Simulation summary

We ran hybrid DFT (HSE06) on RuPdGa2 (Fm-3m) and found that its density of states N(E) averaged over approximately EF ± 0.4 eV is 0.325 states/eV per atom.
When Ru5Rh (C2/m) is calculated with r2SCAN+rVV10, the density of states N(E) averaged over approximately EF ± 0.4 eV is 0.819 states/eV per atom.